Calculations on La2InO2 (lanthanum indium oxide) (I4/mmm) with DFT-r2SCAN (remark: may be too low, without LO-TO splitting) yield a highest phonon frequency of 506 cm-1. Calculations on Zn2Si2AsP3 (C2) with DFT-r2SCAN yield a percent change of axes for 1 percent of volume (a) of 0.33, a percent change of axes for 1 percent of volume (b) of 0.33 and a percent change of axes for 1 percent of volume (c) of 0.34. With r²SCAN+SOC, we obtain for holes in Ag3BiS3 (R3c) (remark: The undoped crystal's own electrons and holes change the coefficient by 10 μV/K or more up to 10¹⁸ per cm³ at 900 K, and the second set's often at heavier doping and lower temperature too. Those values hang on the gap, and on giving electrons and holes the same relaxation time. r2SCAN usually makes a gap too narrow. HSE06 gives these bands a gap of 1.28 eV) a Seebeck coefficient at 600 K (doping 1e+18 per cm³) of 501 μV/K, a Seebeck coefficient at 600 K (doping 1e+19 per cm³) of 307 μV/K and a Seebeck coefficient at 600 K (doping 1e+20 per cm³) of 133 μV/K. Calculations on RbKS (rubidium potassium sulfide) (Pnma) (300 K) with r²SCAN+rVV10 yield a lattice thermal conductivity of 1.0 W/(m K), an isotopically pure lattice thermal conductivity of 1.0 W/(m K), a lattice thermal conductivity in 100 nm grains of 0.84 W/(m K), a lattice thermal diffusivity of 0.80 mm²/s, an isochoric heat capacity of 1.27 MJ/(m³ K) and a heat capacity weighted anharmonic linewidth percent of frequency of 4.2.